Simulation summary

PBEsol run on ordered Ge0.1Si0.9 [Cm], external pressure of 6 GPa finished: distance from Si to its farthest first-shell neighbor = 2.358 Å, ΔV/V_0 = -5.635 %
PBEsol run on Co8Ge3Si [Pmm2] finished: theoretical VBM–CBM gap = 0.00 eV
r2SCAN run on ClHNa2 [R-3m], (0001) biaxial strain, ε = -0.8% finished: theoretical direct band gap = 4.756 eV
PBEsol run on KScZr2O6 [P4/mmm] finished: volume = 13.3 Å³/atom
PBEsol run on EuH2 [Fm-3m] finished: ⟨v_F⟩ = 1.125 10⁵ m/s, largest atomic spin magnetic moment = 6.491 μB, total-energy difference E − E_Pnma = 26.67 meV atom⁻¹
HSEsol run on ordered Na0.5Li0.5Si [Imm2] finished: theoretical VBM–CBM gap = 0.58 eV
r2SCAN run on Sn2Pb4C3Ge3 [P3m1] finished: density of states within about 0.4 eV of the Fermi energy = 0.294 states/eV per atom
PBE run on MnP-type FeP (remark: doubtful: the average over energy may be far from the value at the Fermi level itself, and can even change the other way) finished: density of states within about 0.4 eV of the Fermi energy = 0.431 states/eV per atom
revPBE run on Al2LaO6Y [P4/mmm] finished: theoretical direct band gap = 3.613 eV
SevenNet-0+D3(BJ) (machine-learned potential) run on Hf2S8SnZr [I-42m] finished: volume = 20.2 Å³/atom
PBE run on Ge2PbSn [R3m] finished: density of states within about 0.2 eV of the Fermi energy = 0.124 states/eV per atom
PBE+D3(BJ) run on S4VW [P-6m2], (10-10) biaxial strain, ε = -3% finished: density of states within about 0.2 eV of the Fermi energy = 0.364 states/eV per atom, degree of spin polarisation around E_F = -30.64 %, largest atomic spin magnetic moment = 0.501 μB, E(ε) − E(0) = 15.60 meV atom⁻¹, average in-plane stress (tensile positive) = -5.298 GPa
LDA run on tetragonal Ba2CuO6Tl2 finished: magnetization M = 0.00 μ_B/atom
HSE06 run on 2H-Si0.5Ge0.5 finished: theoretical direct band gap = 1.127 eV
PBE run on GeO6SnZn2 [R3] finished: cell length a = 5.215 Å, lattice parameter c = 13.76 Å, crystal density = 6.427 g cm⁻³, mean nearest-neighbour distance = 1.965 Å, shortest bond length from Zn to its first coordination sphere = 2.000 Å, distance from Zn to its farthest first-shell neighbor = 2.018 Å
PBEsol run on cubic O3SrZr finished: theoretical VBM–CBM gap = 3.31 eV
PBE run on delta-Al3Ni2 finished: crystal density = 4.746 g cm⁻³, mean nearest-neighbour distance = 2.447 Å, cell length a = 4.035 Å, lattice parameter c = 4.923 Å, mean first-shell distance at the Al site = 2.629 Å [measured: density 4.787 g/cm³ (X-ray), a = 4.04 Å (δ, hP5)]
EAM (force field) run on NiCu7 [C2/m], +1.2% biaxial strain in the (001) plane finished: E(ε) − E(0) = 2.807 meV atom⁻¹, average in-plane stress (tensile positive) = 3.148 GPa
TASK run on BaCaO6Ti2 [Imm2], uniaxial strain ε = -3% along [100] finished: theoretical direct band gap = 3.159 eV
MACE-MPA-0+D3(BJ) (machine-learned potential) run on ordered SnS1.6Se0.4 [P3m1] (remark: without LO-TO splitting) finished: highest Γ-point phonon frequency = 347 1/cm
PBEsol run on Ga7PAs6 [R3] finished: hole effective mass (harmonic mean over directions) = 0.091 m_e, Voigt–Reuss–Hill shear modulus = 44.58 GPa, modulus of elasticity (Hill average) = 110.7 GPa, C11 = 138.6 GPa, C12 = 42.27 GPa
PBE+U run on MnGaTaO5 [C2/c] finished: formation energy per atom = -2.64 eV per atom
LDA run on Bi3Tl5 [I4/mcm], uniaxial strain ε = +0.75% along [100] finished: volume = 29.2 Å³/atom
PET-OMat-S+D3(BJ) (machine-learned potential) run on 2H-Se2W finished: lowest zone-center optical phonon frequency (negative if imaginary) = 22.07 1/cm